Substitutional Co on the Ir site (Co_Ir) in orthorhombic iridium monosilicide [Pnma] (chemical-potential range limited by precipitation of the pure elements or by vacancies forming spontaneously, without other compounds as competing phases) was studied in optB86b-vdW on r2SCAN geometries (remark: not checked against measurements), where its Co impurity formation energy in the Ir-rich limit, referenced to bulk Co equals 0.35 eV and its Co impurity formation energy in the Si-rich limit, referenced to bulk Co equals -0.94 eV.